First-principles data

HSE06 predicts that Sr₃TaNbO₈ (R3m) (remark: doubtful: the cell and its end members may not have kept one structure) has an energy relative to the composition-weighted average of Sr₃Ta₂O₈ and Sr₃Nb₂O₈ in their R3̄m forms of 0.066 meV per atom.